Calculations on BaCaRuAlO6 [F-43m] with HSE (remark: not the ground state; doubtful: the cell and its end members may not have kept one structure) yield an excess enthalpy over a mechanical mixture of Fm-3m Ba₂RuAlO₆ and Fm-3m Ca₂RuAlO₆ of 22.27 meV/atom.